We ran ωB97M-V//ωB97X-D3(BJ) on gaseous CF3 (name: trifluoromethyl radical) and found that its C 2p share of the orbital emptied by vertical ionization is 37 %, its F 2p share of the orbital emptied by vertical ionization is 36 %, its C 2s share of the orbital emptied by vertical ionization is 20 %, its share of the orbital emptied by vertical ionization that lies outside the free atoms' occupied shells is 6 % and its root-mean-square radius of the orbital emptied by vertical ionization is 1.2 Å.